Calculated properties

At the DFT-PBEsol level, CuRh3 (space group Pm-3m) shows a Poisson's ratio from the Hill-averaged bulk and shear moduli of 0.314, a polycrystalline longitudinal elastic wave velocity vl of 5.823 km s⁻¹, a transverse elastic wave velocity in the polycrystal of 3.031 km s⁻¹ and a Debye temperature derived from elastic moduli of 428.2 K.